amorphous TiSi2O6, one H2O molecule, at one cell's lowest site, centred 2.32 Å from the nearest atom of the undisturbed glass, closest contact H to O 1.58 Å, at rest by r²SCAN+rVV10 (remark: a learned potential made the glass) -> harmonic wavenumber of the guest with the glass held still (7th highest mode) 440 cm-1, harmonic wavenumber of the guest with the glass held still (8th highest mode) 310 cm-1, harmonic wavenumber of the guest with the glass held still (9th highest mode) 200 cm-1
amorphous Na2Si2O5, one He atom, at one cell's lowest site, centred 2.67 Å from the nearest atom of the undisturbed glass, closest contact He to Na 2.67 Å, at rest by r²SCAN+rVV10 (remark: a learned potential made the glass) -> harmonic wavenumber of the guest with the glass held still (highest mode) 220 cm-1, harmonic wavenumber of the guest with the glass held still (2nd highest mode) 90 cm-1
a-As2Se3, one He atom, at rest in the lowest-energy site of one cell, centered 3.27 Å from the nearest atom of the pristine glass, shortest contact He–Se 3.38 Å by r²SCAN+rVV10 (remark: a learned potential made the glass) -> harmonic wavenumber of the guest with the glass held still (highest mode) 140 cm-1, harmonic wavenumber of the guest with the glass held still (2nd highest mode) 90 cm-1